[GAM] ordered Hf0.5Ti0.5Ge [P2/m, #10]: formation energy = -0.44 eV atom⁻¹
[r²SCAN+D3(BJ)] KLaTi2O6 [Imm2]: formation energy = -3.36 eV atom⁻¹
[optB86b-vdW] IrRhAgGa [F-43m]: formation energy = -0.01 eV atom⁻¹
[MS2] Ag2CuAsTe4 [I-4] (remark: doubtful: it includes the strain energy of another functional's geometry): formation energy = 0.04 eV atom⁻¹
[rVV10] YLuGa2Te6 [Cm, #8]: formation energy = -0.78 eV atom⁻¹
[r²SCAN+SOC] SrLaN4 [C2, #5]: formation energy = -0.83 eV atom⁻¹
[DFT (r2SCAN)] RuPSe [P2_1/c, #14]: formation energy = -0.54 eV atom⁻¹
[OFR2] MnFePt4Ni4 [P2/m, #10] (remark: not the ground state; doubtful: it includes the strain energy of another functional's geometry): formation energy = 0.00 eV atom⁻¹
[r²SCAN+rVV10] ordered Hf0.5Zr1.5Pt [P4mm, #99]: formation energy = -0.79 eV atom⁻¹
[PET-OMat-S (machine-learned potential)] HfVB4 [Pmmm, #47], 1/1 superlattice: formation energy = -0.81 eV atom⁻¹
[DFT (PBEsol)] Ca2CuO2I [R-3m, #166]: formation energy = -2.07 eV atom⁻¹
[rVV10] Fe2Pt3Ni [C2/m] (remark: doubtful: it includes the strain energy of another functional's geometry): formation energy = -0.12 eV atom⁻¹
[DFT (r2SCAN)] In5Ga2Sb3As4 [R3m]: formation energy = -0.29 eV atom⁻¹
[DFT (PBEsol)] NaC2S2 [C2/m, #12]: formation energy = -0.06 eV atom⁻¹
[LAK] HfTi2Os3Al6 [Imm2, #44] (remark: doubtful: it includes the strain energy of another functional's geometry): formation energy = -0.59 eV atom⁻¹
[DFT (PBEsol)] CsAuSe2O8 [P-1, #2]: formation energy = -0.77 eV atom⁻¹